## Mn5Ni3K4O18 in P1
r2SCAN+U results
enthalpy of formation: -1.58 eV/atom